Relaxed structures from a DFT study of a Ti vacancy in a stack of monoclinic HfO2(001) between TiN(111) electrodes

They can include metastable forms and reference structures, such as a clean host or a free molecule. Learned potentials proposed many of the starting structures, and made any amorphous part.

A periodic cell (Hf72N60O144Ti79, net moment 0.3 μB), relaxed in r2SCAN:
355
Lattice="15.3412 0 0 0 10.3626 0 -0.6477 1.15 25.4566" pbc="T T T"
Ti 14.067 2.743 0.022
Ti 6.39 5.344 0.009
Ti 4.816 7.949 0.019
Ti 9.384 0.062 0.141
Ti 0.246 0.185 0.104
Ti 6.406 0.151 0.086
Ti 1.701 2.695 0.115
Ti 4.843 2.678 0.065
Ti 7.913 2.746 0.094
Ti 9.378 5.302 0.114
Ti 0.204 5.376 0.114
Ti 1.706 7.916 0.127
Ti 7.859 7.923 0.075
N 10.998 0.989 1.144
N 3.299 3.571 1.139
N 6.363 3.602 1.145
N 12.513 3.608 1.139
N 1.793 6.157 1.123
N 4.815 6.169 1.129
N 10.988 6.166 1.11
N 12.496 8.794 1.122
N 1.811 0.974 1.154
N 4.816 0.984 1.164
N 7.9 0.999 1.232
N 14.036 1.018 1.155
N 0.223 3.588 1.17
N 9.455 3.563 1.174
N 7.89 6.176 1.18
N 14.005 6.205 1.15
N 6.37 8.747 1.179
N 9.435 8.717 1.185
N 0.193 8.779 1.168
N 3.285 8.752 1.168
Ti 3.293 1.817 2.338
Ti 12.515 1.836 2.329
Ti 4.82 4.435 2.299
Ti 10.996 4.437 2.317
Ti 14.013 4.445 2.318
Ti 1.782 4.458 2.346
Ti 3.295 7.002 2.312
Ti 9.435 7.045 2.344
Ti 12.499 7.016 2.275
Ti 4.832 9.618 2.342
Ti 10.98 9.625 2.346
Ti 14.017 9.634 2.334
Ti 0.228 1.85 2.402
Ti 6.384 1.87 2.393
Ti 9.417 1.873 2.382
Ti 7.882 4.447 2.38
Ti 6.37 7.008 2.367
Ti 0.212 7.055 2.386
Ti 1.774 9.629 2.365
Ti 7.902 9.612 2.405
N 1.76 2.696 3.603
N 4.819 2.71 3.586
N 7.906 2.725 3.625
N 10.977 2.715 3.605
N 14.021 2.707 3.594
N 0.226 5.297 3.594
N 3.286 5.303 3.577
N 6.35 5.299 3.59
N 9.432 5.287 3.598
N 12.505 5.306 3.557
N 1.755 7.881 3.607
N 4.822 7.885 3.585
N 7.885 7.875 3.605
N 10.971 7.893 3.574
N 14.018 7.908 3.583
N 0.211 10.473 3.614
N 3.287 10.479 3.596
N 6.357 10.482 3.606
N 9.443 10.487 3.617
N 12.493 10.498 3.598
Ti 4.803 0.953 4.817
Ti 7.887 1.008 4.844
Ti 0.222 3.58 4.811
Ti 3.286 3.562 4.814
Ti 6.361 3.568 4.832
Ti 12.506 3.565 4.842
Ti 4.795 6.136 4.807
Ti 10.959 6.131 4.802
Ti 1.754 6.157 4.844
Ti 14.031 6.173 4.816
Ti 3.274 8.735 4.832
Ti 6.369 8.755 4.848
Ti 9.379 8.751 4.841
Ti 12.505 8.751 4.801
Ti 1.734 0.961 4.867
Ti 10.949 0.978 4.871
Ti 14.034 0.97 4.88
Ti 9.434 3.571 4.866
Ti 7.902 6.183 4.856
Ti 0.218 8.761 4.861
N 0.231 1.818 6.04
N 3.3 1.825 6.032
N 6.353 1.83 6.015
N 9.443 1.855 6.046
N 1.763 4.412 6.029
N 10.964 4.444 6.045
N 14.052 4.437 5.995
N 4.795 4.461 5.983
N 3.292 7.008 6.03
N 6.363 7.01 6.027
N 9.41 6.987 6.002
N 12.49 7.022 5.967
N 1.774 9.58 6.044
N 4.807 9.642 6.007
N 7.859 9.581 6.048
N 10.941 9.627 6.048
N 12.472 1.845 6.125
N 7.893 4.433 6.063
N 0.218 6.992 6.067
N 14.005 9.608 6.109
Ti 10.942 7.849 6.985
Ti 14.09 2.714 7.114
Ti 4.859 2.762 7.063
Ti 6.332 5.255 7.124
Ti 12.562 5.306 7.051
Ti 13.976 7.8 7.122
Ti 4.859 7.917 7.065
Ti 6.357 10.453 7.123
Ti 9.34 10.468 7.148
Ti 1.761 2.682 7.151
Ti 7.881 2.677 7.242
Ti 0.216 5.197 7.165
Ti 3.311 5.277 7.182
Ti 9.404 5.34 7.21
Ti 1.764 7.87 7.156
Ti 0.268 10.414 7.186
Ti 3.317 10.461 7.194
Ti 10.975 2.799 7.258
Ti 7.921 7.782 7.262
Hf 12.425 10.438 7.453
O 14.052 1.091 8.435
O 3.312 3.423 8.383
O 3.326 8.592 8.405
O 10.754 0.812 8.482
O 7.86 0.893 8.518
O 6.198 3.527 8.473
O 7.796 6.011 8.458
O 13.905 6.211 8.496
O 6.271 8.676 8.477
O 0.408 3.518 8.556
O 12.034 8.591 8.576
O 0.353 8.661 8.561
O 11.039 3.194 9.282
Hf 9.446 2.052 9.581
Hf 4.238 6.946 9.638
Hf 4.337 1.814 9.652
Hf 2.148 4.536 9.808
Hf 10.483 7.791 9.753
Hf 2.221 9.722 9.85
Hf 7.327 4.596 9.92
Hf 12.281 4.653 9.866
Hf 7.354 9.678 9.886
Hf 15.013 2.085 9.95
Hf 14.937 7.321 9.96
O 5.706 0.529 10.327
O 5.596 5.682 10.323
O 10.761 5.946 10.418
O 0.574 5.644 10.453
O 0.647 10.788 10.478
O 13.793 3.541 10.785
O 8.857 8.559 10.854
O 3.552 3.336 10.961
O 8.761 3.397 10.976
O 3.631 8.514 10.978
O 8.555 0.768 11.15
O 13.838 8.59 11.057
O 3.248 0.734 11.178
O 3.162 5.909 11.184
O 13.505 6.072 11.234
O 13.721 1.071 11.302
O 8.243 5.906 11.307
O 1.002 3.235 11.399
O 1.078 8.402 11.355
O 11.305 8.706 11.522
O 6.314 3.536 11.582
O 6.406 8.757 11.584
O 11.496 3.79 11.774
Hf 4.752 4.781 12.117
Hf 14.939 4.833 12.139
Hf 4.805 9.974 12.13
Hf 14.918 10.01 12.134
Hf 9.851 4.928 12.187
Hf 9.846 9.922 12.269
Hf 2.464 2.219 12.544
Hf 7.63 2.275 12.54
Hf 12.681 2.339 12.513
Hf 2.473 7.415 12.546
Hf 7.579 7.383 12.538
Hf 12.718 7.524 12.538
O 11.081 1.072 12.79
O 6.049 1.005 12.939
O 5.965 6.202 12.947
O 0.955 0.91 13.028
O 0.904 6.127 13.003
O 11.093 6.304 12.99
O 4.058 3.326 13.514
O 14.28 3.342 13.49
O 9.181 3.37 13.542
O 4.068 8.523 13.524
O 9.131 8.518 13.553
O 14.288 8.523 13.59
O 3.648 0.7 13.776
O 8.733 0.694 13.808
O 13.845 0.683 13.836
O 3.604 5.877 13.787
O 13.835 5.883 13.819
O 8.741 5.908 13.854
O 6.803 3.027 14.311
O 1.639 3.07 14.261
O 1.65 8.241 14.282
O 11.88 8.272 14.345
O 11.947 2.951 14.422
O 6.774 8.188 14.353
Hf 5.175 1.802 14.749
Hf 0.049 1.772 14.756
Hf 10.277 1.812 14.766
Hf 0.04 6.974 14.776
Hf 5.153 6.975 14.769
Hf 10.306 6.984 14.802
Hf 2.921 4.399 15.17
Hf 8.054 4.402 15.196
Hf 13.172 4.392 15.2
Hf 2.926 9.587 15.176
Hf 8.017 9.569 15.208
Hf 13.182 9.589 15.218
O 11.478 10.728 15.514
O 1.303 5.606 15.588
O 6.4 5.578 15.567
O 11.508 5.551 15.559
O 1.304 10.785 15.598
O 6.397 10.766 15.573
O 4.488 3.28 16.124
O 14.728 3.275 16.135
O 4.478 8.461 16.141
O 9.618 3.274 16.152
O 9.598 8.466 16.169
O 14.733 8.454 16.189
O 4.036 0.744 16.408
O 14.273 0.746 16.444
O 9.136 0.751 16.4
O 4.037 5.92 16.427
O 9.152 5.922 16.441
O 14.266 5.932 16.44
O 2.128 3.631 16.98
O 7.231 3.61 16.979
O 2.134 8.816 17.001
O 7.231 8.799 17.014
O 12.408 3.695 17.08
O 12.385 8.857 17.065
Hf 0.489 4.829 17.405
Hf 5.591 4.803 17.392
Hf 10.713 4.82 17.411
Hf 0.49 10.003 17.422
Hf 5.575 9.985 17.398
Hf 10.692 9.995 17.377
Hf 3.35 2.224 17.803
Hf 8.471 2.219 17.806
Hf 13.612 2.23 17.829
Hf 3.347 7.399 17.823
Hf 8.48 7.401 17.834
Hf 13.607 7.416 17.855
O 11.908 1.094 18.119
O 11.902 6.3 18.144
O 6.843 0.993 18.217
O 1.708 1.055 18.188
O 1.708 6.227 18.203
O 6.848 6.178 18.225
O -0.176 3.345 18.771
O 4.913 3.326 18.756
O 10.027 3.318 18.766
O -0.175 8.527 18.818
O 4.911 8.506 18.769
O 10.032 8.515 18.789
O 9.575 5.852 19.042
O 4.467 11.048 19.035
O 9.554 11.021 18.996
O 4.474 5.867 19.065
O 14.699 5.873 19.066
O 14.7 11.041 19.073
O 2.557 2.962 19.631
O 7.643 2.982 19.597
O 7.662 8.143 19.65
O 12.867 2.863 19.724
O 2.555 8.129 19.661
O 12.851 8.072 19.758
Hf 11.167 1.726 19.987
Hf 6.039 1.758 20.022
Hf 6.053 6.927 20.042
Hf 11.157 6.929 20.031
Hf 0.91 1.789 20.064
Hf 0.895 6.973 20.082
Hf 3.746 4.384 20.429
Hf 8.919 4.354 20.435
Hf 14.039 4.381 20.449
Hf 3.751 9.57 20.421
Hf 8.906 9.582 20.432
Hf 14.046 9.57 20.492
O 12.353 5.495 20.712
O 2.123 5.567 20.822
O 2.136 10.745 20.797
O 12.366 10.669 20.753
O 7.298 5.577 20.954
O 7.27 10.753 20.955
O 10.555 3.287 21.321
O 0.217 3.232 21.421
O 5.3 3.215 21.37
O 5.328 8.405 21.372
O 10.48 8.46 21.398
O 0.2 8.399 21.49
O 9.964 11.06 21.545
O 4.925 5.825 21.721
O -0.255 5.86 21.724
O 9.963 5.87 21.655
O -0.245 11.043 21.71
O 4.901 11.042 21.656
O 8.104 3.454 22.159
O 2.943 3.651 22.232
O 8.028 8.692 22.282
O 3.002 8.872 22.271
O 13.261 3.812 22.357
O 13.273 9.051 22.502
Hf 6.438 4.572 22.616
Hf 6.355 9.826 22.641
Hf 1.287 4.749 22.716
Hf 11.531 4.762 22.692
Hf 11.457 9.928 22.711
Hf 1.323 9.935 22.752
Hf 14.025 2.015 22.867
Hf 4.024 2.124 22.948
Hf 9.673 2.287 22.946
Hf 14.06 7.242 22.923
Hf 4.107 7.311 22.932
Hf 9.44 7.444 22.943
O 12.089 1.471 23.144
O 12.135 6.623 23.185
O 2.243 1.257 23.34
O 2.474 6.272 23.327
O 5.647 3.1 24.074
O 5.704 8.296 24.089
O -0.174 3.028 24.217
O 7.32 5.598 24.168
O 7.217 10.763 24.244
O 10.09 10.911 24.238
O 4.471 10.793 24.27
O 8.692 2.936 24.543
Ti 11.9 1.278 25.274
Ti 2.623 6.397 25.339
Ti 11.888 6.472 25.281
Ti 2.647 1.179 25.363
Ti 10.357 3.869 25.431
Ti 10.313 9.084 25.415
Ti 13.399 9.107 25.43

A periodic cell (Hf72N60O144Ti79, net moment 0.4 μB), relaxed in r2SCAN:
355
Lattice="15.3412 0 0 0 10.3626 0 -0.6477 1.15 25.4566" pbc="T T T"
Ti 14.066 2.755 0.016
Ti 6.385 5.354 0.008
Ti 4.81 7.959 0.016
Ti 9.375 0.073 0.133
Ti 0.243 0.197 0.103
Ti 6.402 0.155 0.083
Ti 1.698 2.704 0.114
Ti 4.833 2.688 0.06
Ti 7.908 2.756 0.088
Ti 9.373 5.312 0.107
Ti 0.201 5.388 0.112
Ti 1.704 7.927 0.131
Ti 7.852 7.933 0.068
N 10.992 1 1.139
N 3.293 3.581 1.14
N 6.356 3.612 1.14
N 12.51 3.623 1.133
N 1.79 6.169 1.125
N 4.809 6.178 1.127
N 10.983 6.178 1.104
N 14.002 6.219 1.146
N 12.493 8.807 1.117
N 1.807 0.985 1.154
N 4.811 0.993 1.161
N 7.895 1.009 1.225
N 14.034 1.031 1.151
N 0.218 3.599 1.167
N 9.45 3.575 1.168
N 7.885 6.186 1.173
N 9.43 8.73 1.179
N 0.187 8.79 1.164
N 3.281 8.762 1.17
N 6.364 8.756 1.177
Ti 3.289 1.824 2.342
Ti 12.513 1.852 2.318
Ti 4.813 4.442 2.294
Ti 1.778 4.471 2.343
Ti 10.991 4.451 2.314
Ti 14.01 4.459 2.316
Ti 3.292 7.012 2.317
Ti 12.495 7.031 2.268
Ti 9.428 7.056 2.333
Ti 4.824 9.627 2.338
Ti 10.976 9.636 2.338
Ti 14.014 9.647 2.332
Ti 0.227 1.861 2.401
Ti 6.38 1.878 2.381
Ti 9.413 1.885 2.371
Ti 7.878 4.46 2.373
Ti 6.364 7.018 2.363
Ti 0.207 7.068 2.384
Ti 1.768 9.638 2.36
Ti 7.899 9.623 2.4
N 1.757 2.709 3.605
N 4.816 2.718 3.583
N 7.903 2.735 3.616
N 10.977 2.731 3.594
N 14.019 2.725 3.587
N 0.222 5.31 3.592
N 3.284 5.312 3.58
N 6.347 5.307 3.585
N 9.43 5.302 3.593
N 12.497 5.323 3.551
N 1.745 7.894 3.611
N 4.818 7.893 3.586
N 7.882 7.884 3.601
N 10.966 7.906 3.562
N 14.011 7.923 3.58
N 0.206 10.485 3.613
N 3.284 10.489 3.599
N 6.351 10.489 3.596
N 9.441 10.499 3.605
N 12.489 10.517 3.591
Ti 4.819 0.97 4.829
Ti 7.882 1.011 4.829
Ti 0.222 3.594 4.811
Ti 3.284 3.574 4.815
Ti 6.353 3.576 4.817
Ti 12.503 3.582 4.84
Ti 4.804 6.143 4.813
Ti 1.746 6.165 4.843
Ti 10.953 6.165 4.794
Ti 14.031 6.19 4.815
Ti 3.266 8.748 4.829
Ti 6.362 8.761 4.836
Ti 9.381 8.764 4.839
Ti 12.49 8.772 4.802
Ti 1.726 0.968 4.867
Ti 10.946 1.005 4.855
Ti 14.02 1.003 4.878
Ti 9.43 3.578 4.868
Ti 7.904 6.192 4.852
Ti 0.213 8.78 4.858
N 0.225 1.834 6.038
N 3.298 1.833 6.033
N 6.357 1.831 6.012
N 9.445 1.872 6.033
N 1.762 4.423 6.031
N 4.797 4.463 5.987
N 10.959 4.454 6.021
N 14.041 4.459 5.995
N 3.286 7.018 6.033
N 6.361 7.013 6.024
N 9.413 7.007 6.006
N 12.483 7.036 5.959
N 1.768 9.591 6.041
N 4.809 9.646 6.008
N 7.853 9.588 6.042
N 10.93 9.647 6.031
N 12.475 1.883 6.115
N 7.901 4.436 6.056
N 0.206 7.009 6.068
N 13.977 9.644 6.108
Ti 10.945 7.88 6.987
Ti 14.1 2.739 7.115
Ti 4.874 2.763 7.066
Ti 6.35 5.241 7.121
Ti 12.546 5.324 7.054
Ti 13.941 7.826 7.136
Ti 4.863 7.924 7.068
Ti 6.368 10.442 7.139
Ti 9.345 10.525 7.103
Ti 7.882 2.65 7.188
Ti 1.761 2.694 7.152
Ti 0.205 5.212 7.165
Ti 3.313 5.283 7.182
Ti 9.423 5.358 7.213
Ti 7.903 7.777 7.247
Ti 1.751 7.889 7.154
Ti 0.261 10.428 7.179
Ti 3.311 10.459 7.192
Ti 10.989 2.827 7.294
Hf 12.438 10.453 7.417
O 14.028 1.125 8.432
O 3.323 3.421 8.385
O 7.814 5.996 8.435
O 3.32 8.589 8.402
O 7.928 0.867 8.54
O 6.277 3.508 8.454
O 13.916 6.207 8.476
O 12.198 8.599 8.515
O 6.279 8.675 8.473
O 0.402 3.511 8.557
O 0.341 8.653 8.567
O 11.257 2.848 9.308
Hf 4.268 6.941 9.649
Hf 9.632 1.742 9.685
Hf 4.295 1.776 9.654
Hf 2.155 4.524 9.817
Hf 10.575 8.068 9.806
Hf 7.373 4.564 9.913
Hf 12.196 4.609 9.884
Hf 2.188 9.682 9.859
Hf 7.347 9.654 9.94
Hf 14.999 2.075 9.964
Hf 14.912 7.301 9.97
O 10.451 10.314 10.158
O 5.649 0.478 10.296
O 5.618 5.656 10.292
O 0.59 5.642 10.448
O 10.794 6.032 10.413
O 0.622 10.767 10.471
O 13.78 3.529 10.786
O 8.792 3.294 10.864
O 8.764 8.432 10.904
O 3.546 3.309 10.96
O 3.604 8.492 10.974
O 13.819 8.552 11.081
O 3.211 0.708 11.173
O 3.183 5.892 11.174
O 13.517 6.025 11.228
O 8.313 0.738 11.253
O 13.712 1.055 11.307
O 8.22 5.828 11.323
O 1 3.223 11.386
O 1.065 8.386 11.353
O 6.326 3.53 11.557
O 6.348 8.726 11.58
O 11.454 3.747 11.719
O 11.302 8.542 11.725
Hf 4.777 4.771 12.11
Hf 14.952 4.806 12.133
Hf 4.79 9.964 12.131
Hf 14.897 9.986 12.142
Hf 9.855 4.93 12.163
Hf 9.883 9.969 12.179
Hf 7.622 2.266 12.519
Hf 12.682 2.336 12.503
Hf 2.472 7.395 12.55
Hf 7.617 7.392 12.52
Hf 2.463 2.204 12.555
Hf 12.739 7.434 12.597
O 11.076 1.1 12.814
O 6.001 1.02 12.929
O 5.964 6.197 12.931
O 0.938 0.903 13.021
O 0.908 6.111 13.003
O 11.133 6.183 13.059
O 4.056 3.327 13.51
O 14.283 3.32 13.48
O 9.17 3.379 13.51
O 4.056 8.521 13.521
O 9.152 8.518 13.548
O 14.303 8.505 13.607
O 3.621 0.7 13.778
O 8.74 0.704 13.81
O 13.835 0.664 13.839
O 3.602 5.876 13.783
O 8.729 5.913 13.842
O 13.859 5.851 13.833
O 6.791 3.025 14.317
O 1.634 3.064 14.259
O 1.652 8.227 14.283
O 6.774 8.197 14.326
O 11.944 2.963 14.409
O 11.931 8.18 14.43
Hf 5.177 1.795 14.744
Hf 5.166 6.975 14.749
Hf 0.04 1.761 14.751
Hf 10.275 1.803 14.757
Hf 0.047 6.965 14.786
Hf 10.295 6.97 14.805
Hf 2.926 4.394 15.165
Hf 8.05 4.396 15.172
Hf 13.162 4.384 15.21
Hf 2.925 9.581 15.173
Hf 8.042 9.565 15.172
Hf 13.182 9.569 15.227
O 11.477 10.711 15.508
O 11.51 5.541 15.593
O 1.311 5.599 15.592
O 6.401 5.579 15.561
O 1.3 10.776 15.596
O 6.399 10.754 15.556
O 4.486 3.276 16.124
O 9.614 3.276 16.139
O 14.724 3.268 16.135
O 4.479 8.455 16.134
O 14.74 8.445 16.203
O 9.605 8.466 16.174
O 9.139 0.749 16.398
O 4.037 5.915 16.423
O 9.148 5.922 16.436
O 14.272 5.928 16.45
O 4.037 11.1 16.406
O 14.275 11.104 16.447
O 2.128 3.622 16.979
O 7.232 3.611 16.973
O 2.136 8.811 17.003
O 7.235 8.79 16.995
O 12.408 3.687 17.093
O 12.404 8.876 17.102
Hf 0.494 4.823 17.404
Hf 5.594 4.801 17.381
Hf 10.712 4.819 17.409
Hf 0.491 9.998 17.421
Hf 5.587 9.976 17.378
Hf 10.694 9.992 17.375
Hf 3.354 2.218 17.796
Hf 8.472 2.218 17.79
Hf 13.615 2.223 17.829
Hf 3.353 7.394 17.814
Hf 8.48 7.403 17.822
Hf 13.611 7.411 17.86
O 11.905 1.101 18.118
O 6.844 0.992 18.207
O 1.709 1.052 18.188
O 1.71 6.223 18.205
O 6.848 6.179 18.22
O 11.903 6.301 18.152
O -0.174 3.34 18.774
O 4.914 3.322 18.753
O 10.026 3.31 18.764
O -0.17 8.524 18.826
O 4.915 8.501 18.762
O 10.035 8.51 18.792
O 9.575 5.847 19.04
O 4.47 11.043 19.033
O 9.555 11.016 18.992
O 4.475 5.863 19.064
O 14.703 5.868 19.071
O 14.702 11.036 19.075
O 2.56 2.96 19.631
O 7.643 2.981 19.59
O 7.661 8.148 19.642
O 12.876 2.853 19.738
O 2.56 8.126 19.662
O 12.863 8.057 19.78
Hf 11.167 1.727 19.981
Hf 6.041 1.757 20.008
Hf 6.054 6.928 20.029
Hf 11.159 6.928 20.028
Hf 0.912 1.789 20.059
Hf 0.898 6.973 20.079
Hf 3.748 4.382 20.421
Hf 8.92 4.352 20.422
Hf 14.041 4.38 20.448
Hf 3.754 9.569 20.411
Hf 8.912 9.58 20.421
Hf 14.048 9.569 20.491
O 12.351 5.486 20.712
O 12.361 10.657 20.75
O 2.125 5.565 20.824
O 2.137 10.744 20.798
O 7.298 5.576 20.947
O 7.272 10.75 20.945
O 10.556 3.292 21.318
O 0.219 3.233 21.423
O 5.301 3.214 21.367
O 5.329 8.406 21.367
O 10.486 8.465 21.399
O 0.201 8.4 21.497
O 9.962 11.065 21.541
O 4.926 5.826 21.721
O -0.253 5.862 21.724
O 9.962 5.874 21.651
O -0.245 11.045 21.709
O 4.903 11.042 21.656
O 8.105 3.453 22.152
O 2.948 3.655 22.233
O 8.031 8.688 22.274
O 3.005 8.875 22.27
O 13.268 3.822 22.369
O 13.279 9.063 22.523
Hf 6.441 4.57 22.601
Hf 6.363 9.824 22.622
Hf 1.291 4.75 22.71
Hf 11.533 4.768 22.683
Hf 1.327 9.937 22.745
Hf 11.458 9.939 22.705
Hf 14.027 2.02 22.863
Hf 4.024 2.122 22.941
Hf 9.676 2.293 22.939
Hf 14.061 7.247 22.919
Hf 4.107 7.314 22.926
Hf 9.448 7.448 22.936
O 12.084 1.485 23.135
O 12.133 6.63 23.181
O 2.237 1.265 23.338
O 2.472 6.278 23.327
O 5.636 3.109 24.072
O 5.697 8.305 24.087
O -0.174 3.034 24.217
O 7.304 5.6 24.166
O 7.208 10.768 24.235
O 10.088 10.919 24.233
O 4.454 10.806 24.278
O 8.689 2.945 24.535
Ti 11.895 1.291 25.27
Ti 2.618 6.407 25.337
Ti 11.883 6.484 25.278
Ti 2.644 1.188 25.361
Ti 10.352 3.883 25.424
Ti 10.308 9.097 25.41
Ti 13.394 9.119 25.418
